DFT results

amorphous InGaZnO4 (cooled at 3 K/ps), O atom (bonded to 1 In, 1 Ga and 1 Zn; to 1 In, 2 Ga and 1 Zn without the defect; 2.71 Å from the defect) at interstitial H (charge -1; as a hydroxyl; nearest metals Ga at 2.4 Å, Ga at 2.5 Å, Zn at 2.5 Å, Ga at 2.6 Å and In at 2.7 Å) by HSE06 on r2SCAN geometries (remark: such values missed their lab check; a learned potential made the glass; metals trap two of the electrons, and in HSE06 such forms are almost never as stable as charge +1; includes a lasting rearrangement of the glass) => ¹⁷O quadrupolar coupling constant C_Q 4.74 MHz